Calculated properties

| crystal | case | theory | remark | shortest Si–Co bond length [Å] | max. Si-Co bond distance [Å] | shortest Si-Si bond distance [Å] | d<sub>max</sub>(Si–Si) [Å] | surface–adsorbate Si–Ta bond length [Å] |
|---|---|---|---|---|---|---|---|---|
| pristine CoSi<sub>2</sub>(111) terminated by a complete Si–Co–Si triple layer | surface Si atom (bonded to 3 Co and 2 Si, and to Ta of the adsorbate; 0.1 Å above the adsorbate-free surface's top heavy atom) beside reacted Ta(NMe2)5 (split into C8H24N4Ta (on Co and Si) and C2H6N (on Si)), 0.91 nm⁻² coverage | r²SCAN+rVV10 | other products may be lower | 2.24 | 2.27 | 2.50 | 2.60 | 3.01 |